Simulation summary

A Ga atom (neighbours O at 1.82, 1.92, 1.95, 2.00 and 2.02 Å; nearest metal Ga at 2.78 Å; 6.78 Å from the defect) at an O vacancy holding one H (charge 0; as H on metal; the missing O was bonded to 2 In, 1 Ga and 1 Zn; nearest metals Ga at 1.8 Å, Zn at 2.0 Å, In at 2.3 Å, In at 3.6 Å and In at 3.7 Å) in amorphous InGaZnO4 (cooled at 270 K/ps) was studied in r2SCAN (remark: a learned potential made the glass; this form is never the stable one in HSE06), where its atomic s spin population ρ_s in the PAW sphere equals 0.004 electrons, its atomic p spin population (PAW sphere) equals 0.004 electrons and its d-projected spin population within the atomic PAW sphere equals 0.002 electrons.